DFT results

| Crystal | System | Method | Remark | Result |
|---|---|---|---|---|
| Pca2₁ ZrO2 with 3.12% Ba on cation sites, compensated by vacancies on 1.56% of O sites | (111) film, 0% epitaxial strain, one Zr31BaO63 SQS supercell | r²SCAN | not checked against measurements | lattice constant a 5.307 Å; lattice constant b 5.075 Å; lattice constant c 5.122 Å |
| Sr and Zr co-doped wurtzite AlN (8.33% and 8.33% of cation sites, respectively) | zero external stress, random alloy modelled by one Al40Sr4Zr4N48 SQS | HSE06 | not checked against measurements | lattice constant a 3.220 Å; lattice constant c 5.086 Å |
| layered hexagonal GaN (layers constrained to be planar) with 50% of the cations replaced by Sc atoms that fill adjacent basal planes one after another | fully relaxed Ga24Sc24N48 supercell | LDA | - | lattice constant a 3.545 Å; lattice constant c 4.310 Å |
| Pca21-phase ZrO2 doped with 3.12% Al and 3.12% Gd (cation-site basis) and containing 1.56% compensating O vacancies (O-site basis) | zero external stress, random alloy modelled by one Zr30AlGdO63 SQS | LDA | not checked against measurements | lattice constant a 5.215 Å; lattice constant b 5.028 Å; lattice constant c 5.051 Å |